Simulation summary

monoclinic CaFe3O(PO4)3 (001) (space group P21/m, no. 11), terminated by O over O and P, from the bulk band edges by r2SCAN+U → ionization energy 8.4 eV
orthorhombic YNiGa2 (space group Cmcm, no. 63), isolated Sn impurity by r2SCAN meta-GGA (remark: it replaces Ga; with a chemical potential of -0.81 eV for the replaced atom) → heat of solution from its element -0.53 eV